Pd2Te3 [P-3m1], (10-10) face, 10.6 Å film | DFT-PBEsol | surface energy: 0.53 J/m2
Pd12In3Sn [P4/mmm] | AM05 | density of states within about 0.4 eV of the Fermi level: 0.737 states/eV per atom
SnGe12Si [R3m], neutral Sn-on-Ge antisite (site 1 of 12), 42-atom cell, from the pure elements | hybrid DFT (HSE06) (remark: doubtful: it includes the strain energy of another functional's geometry) | defect formation energy: 0.69 eV
Fe2La3B2N3 [I4/mmm] | PET-OMat-S (machine-learned potential) | energy of formation: -0.97 eV/atom
ErSeI [Pmmn], nanosheet, 2 layers | rVV10 (remark: not the ground state) | largest spin moment on one atom: 2.781 μB
AlZn3Pt4La2 [P-4m2], neutral Zn on the La site, 30-atom cell, from the pure elements | hybrid DFT (HSE06) (remark: doubtful: it includes the strain energy of another functional's geometry) | defect formation energy: 2.99 eV
Ta2CSb2 [R-3m], nanosheet, 3 layers | r²SCAN+D3(BJ) (remark: doubtful) | cleavage energy: 0.42 J/m2
Al3Fe2 [I4/mmm], (001) face, 14.2 Å film | MEAM (force field) | surface energy: 1.31 J/m2
CrNi4 [I4/m], (101) surface, 8.7 Å film | DFT-PBEsol | work function: 4.78 eV
Ru4TaTi3 [P4/mmm] | DFT-PBEsol | energy of formation: -0.65 eV/atom
Sn3Y4La4GeO2 [Amm2] | DFT (r2SCAN) | mean distance from Ge to its 9 nearest neighbours: 3.259 Å
Ni4Pd4Pt [I4/mmm], (100) face, 8.0 Å film | hybrid DFT (HSE06) (remark: doubtful: it includes the strain energy of another functional's geometry) | surface energy: 1.40 J/m2
Zn2AgBO4 [I-42m], (100) face, 7.1 Å film | DFT-PBEsol | ionization energy: 6.54 eV
MgLaPdSi2 [I-4m2], (100) surface, 6.3 Å film | r²SCAN+D3(BJ)-ATM+SOC | density of states within about 0.2 eV of the Fermi level: 0.633 states/eV per atom
Hf8Si [I4/mmm], Hf-site Ti (next to 10 Hf and 2 Si), 1 in 24 | DFT (r2SCAN) | density of states within about 0.4 eV of the Fermi level: 0.955 states/eV per atom
IrSc2Mg, (110) slab, about 9 Å thick (on the ordered crystal's own axes), with Ru for the outermost Ir | mBEEF (remark: doubtful) | density of states within about 0.2 eV of the Fermi level: 0.833 states/eV per atom